{"compound": "the reaction HBr* → Br* + H* on Si-terminated tetragonal WSi2(112) precovered with 6.4 Br per nm²", "system": "1.24 nm² cell", "method": "r2SCAN+rVV10//rev-vdW-DF2", "remark": "the same calculation in rev-vdW-DF2 missed its lab check on clean surfaces' barriers; the surface itself rearranges; the layer has a lower arrangement that the search missed", "activation barrier from the adsorbed reactant [eV]": 0.51}
{"compound": "Ti-substituted Σ5 (210)[001] STGB (Ru site) of CsCl-type RuAl", "system": "2.51 solute atoms per nm²", "method": "PBEsol + Landauer transport", "remark": "the same calculation in r2SCAN missed its lab check on pure metals' clean boundaries; the solute changed the boundary's structure; may not be converged", "specific resistance added to the clean boundary's [fΩ m²]": 0.85, "specific resistance [fΩ m²]": 2.55, "mean electron reflection probability [%]": 77.4, "Landauer conductance per area [×10¹⁵ S/m²]": 0.3031}
{"compound": "hydroxylated α-Al2O3(1-102), with 4.1 terminal OH and 4.1 bridging OH per nm², after adsorbing 4.9 HCl per nm²", "system": "1.22 nm² cell", "method": "r2SCAN+rVV10", "remark": "the starting surface has a lower form", "mean Bader charge before the modification (surface Al bonded to 1 Cl of the added atoms) [e]": 2.58, "mean Bader charge after the modification (surface Al bonded to 1 Cl of the added atoms) [e]": 2.58, "mean length of the intact back bonds to O before the modification (surface Al bonded to 1 Cl of the added atoms) [Å]": 1.884, "mean length of the intact back bonds to O after the modification (surface Al bonded to 1 Cl of the added atoms) [Å]": 1.921}
{"compound": "clean β-Ga2O3 (010) surface", "system": "ordered monolayer of the amine C8H19N (R-NH2 → RNH2*, R = octyl), 1.46 molecules per nm², 1 per cell", "method": "optB88-vdW on rev-vdW-DF2 geometries", "remark": "not checked against measurements; the uncoated surface has a lower, rebuilt form", "reaction energy per molecule (from the uncoated surface and the gas, negative if favourable) [eV]": -2.96}
{"compound": "a shorted capacitor of polar (Pca21) Hf0.5Zr0.5O2 (001) on Ti-ended TiN(111) and under Ta-ended TaN(111)", "system": "8 cation planes thick, ordered alloy, rock-salt TiN and rock-salt TaN strained to fit the film, abrupt single-domain model, polarization counted from cubic fluorite", "method": "PBEsol with a finer k-mesh on r2SCAN+rVV10 geometries", "remark": "not checked against measurements; an electrode reconstructed", "energy difference between the polarities (polarized up minus down) [J/m²]": -0.41}
{"compound": "AlN(10-10) slab, initially bare, with Cl surface coverage of 13.0 atoms per square nanometre", "system": "reaction 1/2 Cl2(g) → Cl(surface), 0.93 nm² cell", "method": "r2SCAN+rVV10", "remark": "not checked against measurements; a rebuilt layer, which a real surface needn't reach", "mean reaction energy (from zero up to this coverage) [eV]": -1.42, "mean reaction energy (from 8.6 per nm² up to this coverage) [eV]": -0.28}
{"compound": "polar orthorhombic (Pca21) Hf0.5Zr0.5O2 with Al on 12.5% of the cation sites and Mo on 6.25% of the cation sites", "system": "stress-free, one quasi-random Hf13Zr13Al4Mo2O64 cell", "method": "r2SCAN+rVV10", "volume per cation site [Å³]": 33.09, "mean polar displacement of the anions from their fluorite sites [Å]": 0.189}
{"compound": "hydroxylated anatase TiO2(001) at a terminal OH coverage of 4.7 nm⁻²", "system": "surface O atom (bonded to Ti, and to Ti of the adsorbate; accepting an H bond from O; 0.1 Å above the adsorbate-free surface's top heavy atom) beside the adsorbed product of the step O-H* + Ti(NEt2)4 → O-Ti(NEt2)3* + HNEt2, coverage 0.78 per nm²", "method": "HSE06 ΔSCF on r2SCAN+rVV10 geometries", "remark": "its lab check passed, but had no case like this; the real surface's full reconstruction is left out; the product may have lower forms", "core-level O 1s binding energy (from the vacuum level of the adsorbate-free surface, calibrated to one measured line) [eV]": 535.58, "core-level O 1s binding-energy shift (relative to the substrate's own line) [eV]": -0.17}
{"compound": "orthorhombic (Pca2_1) Hf0.5Zr0.5O2(001) ferroelectric capacitor with Ti-terminated TiN(111) electrodes at zero bias", "system": "8 cation planes thick, ordered alloy, rock-salt TiN strained to fit the film, abrupt single-domain model, polarization counted from cubic fluorite, polarized from bottom to top, with one added O atom between cation planes 7 and 8 from the bottom, one per 79 Å², neutral cell", "method": "LDA on r2SCAN+rVV10 geometries", "remark": "not checked against measurements; the added atom left the layer that it was put in; the film became distorted at an interface", "formation energy of the added O (relative to O2 at 0 K, uncorrected) [eV]": -4.73}
{"compound": "amorphous HfO2 on amorphous InGa3Zn2O8", "system": "added F atom (bonded to 1 Zn at 2.16 Å and 2 Hf at 2.25 to 2.50 Å; at the interface) at an O vacancy with added 2 F (charge 0; 0.2 Å into the amorphous HfO2 from the interface) in a stack", "method": "PBEsol ΔSCF on HSE06 geometries", "remark": "atoms' shifts narrowly missed their lab check; one small model of the interface; includes a wider rearrangement of the stack; a lower structure may be missing", "core-level F 1s binding energy (on a scale that puts the mean O 1s line of the amorphous HfO2 at 531 eV, calibrated to one measured line of each element) [eV]": 685.08}
{"compound": "SiH4 adsorbed on Si-terminated NbSi2(10-12) precovered with 5.2 I per nm²", "system": "1.53 nm² cell", "method": "optB88-vdW//rev-vdW-DF2", "remark": "the same calculation in rev-vdW-DF2 missed its lab check on clean surfaces; the layer rearranges into a higher form than its reference, and a lower one may exist; an adsorbed state may be short-lived", "change in adsorption energy from the clean surface (positive if weaker) [eV]": 0.40}
{"compound": "diamond-cubic Ge", "space_group": "Fd-3m", "system": "Ga on Ge's site next to a vacancy of Ge, in its lowest form at each charge", "method": "HSE06 hybrid DFT", "relaxation volume (charge 0) [Å³]": -11.3, "slope of the formation energy with tensile biaxial strain in the (001) plane (charge 0, minimum over orientations) [meV/%]": 45, "slope of the formation energy with tensile biaxial strain in the (001) plane (charge 0, maximum over orientations) [meV/%]": 109, "slope of the formation energy with tensile strain under uniaxial stress along [110] (charge 0, minimum over orientations) [meV/%]": 10, "slope of the formation energy with tensile strain under uniaxial stress along [110] (charge 0, maximum over orientations) [meV/%]": 90}
{"compound": "molybdenum on the silicon site near the a-SiO2/1L-MoS2 interface", "system": "3.1 Å into the amorphous SiO2 from interface 2, at a site bonded to 4 O", "method": "HSE06+D3(BJ)", "remark": "one site in one model; the defect moves or rebonds away from this site", "net spin moment (charge state -1) [μB]": 1, "length of the Mo atom's shortest bond, to O (charge state -1) [Å]": 1.655, "intrinsic atomic orbital (IAO) charge of the Mo atom (charge state -1) [e]": 1.78, "largest Hirshfeld spin of one atom, on Mo (charge state -1) [μB]": 0.83}
{"compound": "MoO2Br2* → MoO2Br* + Br* on Mo(321) already carrying 12.6 × 10¹⁴ NH/cm²", "system": "1.11 nm² cell", "method": "harmonic transition-state theory on r2SCAN+rVV10//rev-vdW-DF2", "remark": "the same calculation in rev-vdW-DF2 missed its lab check on clean surfaces' barriers; it may split as it lands; a ligand has nearly left the adsorbed molecule; may be too fast, as any rise to the separated fragments isn't counted", "log10 of the forward rate constant in s⁻¹ (200 °C)": 10.5, "log10 of the forward rate constant in s⁻¹ (300 °C)": 10.9, "log10 of the forward rate constant in s⁻¹ (400 °C)": 11.1}
{"compound": "indium zinc oxide (amorphous, 2 In per 1 Zn)", "system": "In atom (with a share of the trapped electrons; neighbours O at 2.13, 2.15, 2.18 and 2.20 Å; nearest metal In at 2.81 Å; 4.08 Å from the defect) at interstitial H (charge -1; as a hydroxyl; nearest metals In at 2.4 Å, In at 2.5 Å, In at 2.6 Å, Zn at 2.6 Å and In at 2.9 Å)", "method": "LAK on r2SCAN geometries", "remark": "such values missed their lab check, which had only other elements; a learned potential made the glass; the structure isn't a minimum in HSE06; it may ionize in a larger cell; metals trap two of the electrons, and in HSE06 such forms are almost never as stable as charge +1; includes a lasting rearrangement of the glass", "quadrupole coupling C_Q of ¹¹⁵In [MHz]": 206, "field-gradient asymmetry η": 0.34}
{"compound": "single adatom of Mo on the W(110) substrate capped with one pseudomorphic Ru layer", "method": "transition-state theory on PBEsol", "remark": "not checked against measurements; a lower route may have been missed; the clean slab's structure differs between functionals; the added element's arrangement is assumed", "rate per path of hopping in the easiest direction (25 °C) [s⁻¹]": 3.5, "rate per path of hopping in the easiest direction (100 °C) [s⁻¹]": 920, "rate per path of hopping in the easiest direction (250 °C) [s⁻¹]": 530000, "rate per path of hopping in the easiest direction (400 °C) [s⁻¹]": 1.8e+07}
{"compound": "gaseous Ga2(tBu)4(CH5N2)2 (CH5N2 has SMILES C[N-]N)", "system": "from the crystal with space group P21/c, 2 formula units per primitive cell, hypothetical packing copied from the Al analogue, an ordered model of a disordered crystal", "method": "rev-vdW-DF2", "dipole moment [D]": 0.00, "lowest harmonic wavenumber [cm-1]": 31, "mean Ga-N bond length [Å]": 2.031, "mean Ga-C bond length [Å]": 2.031}
{"compound": "free-standing (100) slab of cubic (Fm-3m) HfO2 with 6 cation layers", "system": "with 2 H2O taken up on each face per 25 Å² cell", "method": "LDA on r2SCAN+rVV10 geometries", "remark": "not checked against measurements", "energy of the crystal that it was cut from relative to the bulk monoclinic (P21/c) phase [meV per cation]": 166.0}
{"compound": "heavily doped GaSb (F-43m) with 3.12% substitution of Ga by Si ([Si] = 5.5×10²⁰ cm⁻³)", "system": "periodic array of neutral dopants, at the undoped r2SCAN+rVV10 lattice, no spin-orbit coupling", "method": "r2SCAN meta-GGA", "remark": "not checked against measurements", "dopant scattering potential for electrons (rms matrix element times cell volume, between states 0.89 Å⁻¹ apart and 0.14 eV from the band edge) [eV Å³]": 88}
{"compound": "bare Cu(100)", "system": "ordered monolayer of the alcohol C8H18O (R-OH → RO* + ½ H2, R = octyl), 4.51 molecules per nm², 2 per cell", "method": "BEEF-vdW on rev-vdW-DF2 geometries", "remark": "this kind of calculation missed its lab check; such changes were mostly too negative", "change in work function on coating [eV]": -1.37}
{"compound": "third transition state in the aqueous cleavage of the Si-C bond of SiF3-CH2F (a cluster model of a low-k film, as made or after a plasma) by HF2⁻", "system": "3 further explicit waters, etchant at 1 mol/L, associative path; at this point: Si-C breaks and 2 H transfers", "method": "ωB97M-V/SMD//B3LYP-D4", "Si-C Wiberg bond order (bond to the leaving group)": 0.32, "intrinsic atomic orbital charge on the central Si [e]": 1.98, "intrinsic atomic orbital charge on the leaving C [e]": -0.40}
{"compound": "amorphous In-Ga-Zn oxide (In:Ga:Zn = 1:1:4)", "system": "hydroxyl's O at interstitial H (charge +1)", "method": "LAK on r2SCAN geometries", "remark": "such values missed their lab check; a learned potential made the glass; most sites include a lasting rearrangement of the glass", "size of the quadrupole coupling C_Q of ¹⁷O (mean over the 5 sites where it's bonded to 3 Zn) [MHz]": 5.59}
{"compound": "gallium zinc oxide (amorphous, 1 Ga per 1 Zn)", "system": "Zn atom (neighbours O at 1.93, 1.97, 2.23 and 2.35 Å; H at 1.66 Å; nearest metal Ga at 2.76 Å; 1.66 Å from the defect) at interstitial H (charge -1; as H on metal; nearest metals Zn at 1.7 Å, Ga at 1.8 Å, Zn at 2.6 Å, Ga at 2.7 Å and Zn at 2.7 Å)", "method": "HSE06 ΔSCF on r2SCAN geometries", "remark": "not checked against measurements; a learned potential made the glass; usually not the lowest form at this charge; without the cell's charged background, about 0.2 eV higher per unit of positive charge", "core-level Zn 2p binding-energy shift (relative to its element's mean in the defect-free film) [eV]": -0.16}
{"compound": "CoF2(110) slab", "system": "reaction CoCl* + F* + HCl(g) → CoCl2* + HF(g) at a top Co atom (originally bonded to 5 F), 1.25 nm² cell", "method": "RPBE//r2SCAN+rVV10", "remark": "not checked against measurements; a structure isn't fully relaxed; its electronic state is in doubt", "reaction energy of the ligand's uptake [eV]": -0.03}
{"compound": "4H-SiC", "system": "pair made of oxygen on the carbon site and sulfur on the carbon site, 4H polytype, charge +1, spin 1/2, on the hexagonal site of C and the hexagonal site of C, about C1 symmetry, nucleus: Si with 3 C at 1.83 to 1.85 Å and 1 S at 2.17 Å, 4.55 Å from the atom with the most spin", "method": "HSE06 hybrid DFT", "remark": "probably depends on the cell's size; sensitive to the k-mesh; rough, as it's sensitive to the k-mesh; the isotropic part lacks core polarization", "isotropic ²⁹Si hyperfine coupling a [MHz]": -47.6, "axial ²⁹Si hyperfine coupling b (A∥ = a + 2b) [MHz]": -1.00}
{"compound": "Sn–O bond cleavage in Sn(OH)2F-OSn(OH)3 (a cluster model of SnO2) by HF in aqueous solution", "system": "3 further explicit waters, etchant at 1 mol/L, a path on which the metal first binds the new group", "method": "ωB97M-V/C-PCM//B3LYP-D4", "remark": "this method missed its lab check; includes the metal's uptake of water; the metal may hold too few waters; forms with a further bridge, which can be much lower, were left out", "Gibbs energy of the intermediate relative to the separated reactants (with the bond whole and a new group other than water on the metal, 25 °C) [kJ/mol]": -144.1, "Gibbs energy of the second transition state relative to the separated reactants (Sn-O breaks and H transfer, 25 °C) [kJ/mol]": -87.3}
{"compound": "bare wurtzite ZnO(10-10) surface", "system": "C atom (in C2H6N; bonded to 3 H and N; C-N 1.42 Å) of the adsorbed product of the step Hf(NMe2)4 → Hf(NMe2)3* + NMe2*, coverage 0.75 per nm²", "method": "HSE06 ΔSCF on r2SCAN+rVV10 geometries", "remark": "not checked against measurements; the product may have lower forms", "core-level C 1s binding-energy shift (relative to C bonded to 3 H and N in gaseous Hf(NMe2)4, a mean over 8 such atoms) [eV]": -0.56}
{"compound": "gaseous boron trifluoride (BF3)", "system": "B atom (bonded to 3 F), isolated molecule", "method": "CCSD(T) with a fixed core hole on r2SCAN+rVV10 geometries", "core-level B 1s binding-energy shift (relative to B bonded to 3 Cl in gaseous BCl3) [eV]": 2.96}
{"compound": "amorphous In-Ga-Zn oxide (In:Ga:Zn = 3:1:1)", "system": "In atom (bonded to 5 O; to 6 O without the defect; 2.24 Å from the defect) at an O vacancy with one H 2.9 Å away (charge -1; as H on metal; the missing O was bonded to 2 In, 1 Ga and 1 Zn; the metals nearest to the vacant site are Ga at 1.4 Å, In at 2.0 Å, In at 2.2 Å, Zn at 2.4 Å and Ga at 3.2 Å)", "method": "r2SCAN meta-GGA", "remark": "not checked against measurements; a learned potential made the glass; the structure isn't a minimum in HSE06; it may ionize in a larger cell; metals trap two of the electrons, and in HSE06 such forms are almost never as stable as charge +1; without the cell's charged background, about 0.2 eV higher per unit of positive charge; with the core hole its sign may differ", "initial-state In 1s binding-energy shift (relative to its element's mean in the defect-free film) [eV]": 0.39, "initial-state In 1s binding-energy shift (relative to the same atom without the defect) [eV]": 0.05}
{"compound": "wurtzite ZnO doped with Sn (4.17% of cation sites), charge-compensated by cation vacancies (4.17% of cation sites)", "system": "stress-free, one quasi-random Zn44Sn2O48 cell", "method": "HSE06 on r2SCAN+rVV10 geometries", "remark": "this method missed its lab check", "calculated band gap (counting any defect levels) [eV]": 2.2}
{"compound": "monolayer CuYP2S6 in the CuInP2S6 structure", "system": "in a form that is antipolar, with alternate rows of cells reversed, on the polar form's lattice", "method": "DFT (PBEsol)", "remark": "not checked against measurements", "energy relative to the polar form [meV per 10-atom cell]": -48.4}
{"compound": "SiO2(101) (α-cristobalite, single SiOH: 4.9 nm⁻²)", "system": "F atom (bonded to Si of the surface) of adsorbed atomic F, coverage 0.61 per nm²", "method": "PBEsol ΔSCF on r2SCAN+rVV10 geometries", "remark": "its lab check passed, but had no case like this; at best metastable, as a reacted form is lower; a bond of the surface opens", "core-level F 1s binding energy (from the vacuum level of the adsorbate-free surface, calibrated to one measured line) [eV]": 692.30}